First-principles data

compound & space group & system & functional & result \\
\hline
Cd$_5$MgHg$_2$Te$_8$ & Pm, #6 & - & PBEsol & enthalpy of formation -0.37 eV per atom \\
Sn$_4$Ni$_2$Pd & R$\bar{3}$m, #166 & - & r2SCAN & V/N 19.1 Å³/atom \\
TaIr5 & Cmmm & (010) surface, 17.4 Å film & LDA & specific surface energy 3.58 J m⁻² \\
Ni$_2$Cu$_2$AgCa & Imm2, #44 & - & r2SCAN & V/N 14.3 Å³/atom \\